DFT results

When a ferroelectric o-phase (Pca21) Hf0.5Zr0.5O2 (001) layer between two grounded Mo (110) contacts (8 cation planes thick, ordered alloy, bcc Mo strained to fit the film, abrupt single-domain model, polarization counted from cubic fluorite, with Mg in place of all the outermost cations and 1 O removed for each outermost cation at its top interface, polarized away from the top interface, at the interface that the polarization points away from) is calculated with r2SCAN+rVV10 (remark: not checked against measurements; the film became distorted at an interface; the film reconstructed here), the distance between the film's outermost cation plane and the first electrode plane is 2.81 Å, the electrode rumpling (first atomic layer) is 0.24 Å and the Q_Bader/A of the electrode's nearer half is 0.84 e/nm².

When a shorted capacitor of polar (Pca21) ZrO2 (001) on Ti-ended TiN(111) and under Mo(110) (8 cation planes thick, rock-salt TiN and bcc Mo strained to fit the film, abrupt single-domain model, polarization counted from cubic fluorite, polarized toward the top interface, at the interface that the polarization points toward) is calculated with r2SCAN+rVV10 (remark: not checked against measurements), the distance between the film's outermost cation plane and the first electrode plane is 2.55 Å, the electrode rumpling (first atomic layer) is 0.36 Å, the Q_Bader/A of the electrode's nearer half is 0.28 e/nm², the avg. Bader charge, outermost film O is -1.27 e and the maximum protrusion of film oxygen beyond the film's outermost cations is 1.13 Å.

We ran r2SCAN+rVV10 on the short-circuited TiN(111)/Pca2_1-Hf0.5Zr0.5O2(001)/TiN(111) heterostructure with each electrode terminated by its Ti plane (8 cation planes thick, ordered alloy, rock-salt TiN strained to fit the film, abrupt single-domain model, polarization counted from cubic fluorite, with Hf in place of all the outermost cations at its top interface, polarized toward the top interface, at the interface that the polarization points toward) (remark: not checked against measurements) and found that its distance between the film's outermost cation plane and the first electrode plane is 2.63 Å, its electrode rumpling (first atomic layer) is 0.21 Å, its Q_Bader/A of the electrode's nearer half is 3.51 e/nm², its avg. Bader charge, outermost film O is -1.35 e and its maximum protrusion of film oxygen beyond the film's outermost cations is 1.18 Å.

We ran r2SCAN+rVV10 on a wurtzite Ga0.67Sc0.33N(0001) film sandwiched between Rh-terminated RhAl(001) electrodes under short-circuit conditions (8 cation planes thick, ordered alloy with zigzag chains of the rarer cation, CsCl-type RhAl strained to fit the film, abrupt single-domain model, at the interface that the polarization points toward) (remark: not checked against measurements) and found that its distance between the film's outermost cation plane and the first electrode plane is 2.06 Å, its electrode rumpling (first atomic layer) is 0.16 Å, its Q_Bader/A of the electrode's nearer half is -2.48 e/nm², its avg. Bader charge, outermost film N is -1.62 e and its maximum protrusion of film nitrogen beyond the film's outermost cations is -0.36 Å.

When a ferroelectric o-phase (Pca21) Hf0.5Zr0.5O2 (001) layer between two grounded W (110) contacts (8 cation planes thick, ordered alloy, bcc W strained to fit the film, single domain, polarization counted from cubic fluorite, with Ga in place of all the outermost cations and 1/2 O removed for each outermost cation at its top interface, polarized away from the top interface, at the interface that the polarization points toward) is calculated with r2SCAN+rVV10 (remark: not checked against measurements; an interface reacted), the distance between the film's outermost cation plane and the first electrode plane is 2.60 Å, the electrode rumpling (first atomic layer) is 0.34 Å, the Q_Bader/A of the electrode's nearer half is 0.13 e/nm², the avg. Bader charge, outermost film O is -1.26 e and the maximum protrusion of film oxygen beyond the film's outermost cations is 0.96 Å.